Simulation summary

Calculations on tetragonal CoNi3 (space group I4/mmm, No. 139) with PBEsol yield a polycrystalline P-wave velocity of 6.453 km s⁻¹, a transverse elastic wave velocity in the polycrystal of 3.544 km s⁻¹ and a Debye temperature from elastic constants of 539.0 K.